Computed values

Compound  Symmetry  System  Functional  Remark  Result
(10-10) Ni₂Ti surface  P6₃/mmc  4.1 Å thin film  PET-OMat-S (machine-learned potential)  -  E_surf 2.1 J/m^2
P₂RhRuSr  I-4m2  -  PET-MAD-S 1.6 (machine-learned potential)  -  shear modulus (VRH average) 35.76 GPa; modulus of elasticity (Hill average) 94.93 GPa; elastic stiffness constant C11 205.3 GPa; elastic stiffness constant C12 68.39 GPa; elastic stiffness constant C13 52.01 GPa; elastic stiffness constant C33 111.9 GPa
(001) beta-zinc molybdate surface  -  7.3 Å thin film  HSEsol  -  electron affinity (EA) 4.9 eV
CuO₆PtSr₃  C2/c  In-on-Pt substitution, 1 of 4 replaced  HISS  not the ground state  calculated highest occupied to lowest unoccupied eigenvalue gap 1.483 eV; total spin magnetic moment of the cell 3 μ_B; largest local spin magnetic moment μ_spin 0.744 μ_B
(110) Au₃Mg₂Ti surface  P4/mmm  6.7 Å thin film  r²SCAN  doubtful  spin polarization near the Fermi level 14.29 %
Se₈TaTiZr₂  C2/m  -  optB88-vdW  -  density of electronic states g(E) within roughly 0.4 eV on either side of the Fermi level 0.391 states/eV per atom
(110) Mn₅NbV₄ surface  P4/mmm  6.1 Å thin film  r²SCAN  doubtful  magnetization M 0.4 Bohr magnetons per atom
Ba₈Bi₅Se  I-4  neutral Bi-site vacancy (site 2 of 2), 28-atom supercell  HSE  -  density of electronic states g(E) within roughly 0.4 eV on either side of the Fermi level 0.100 states/eV per atom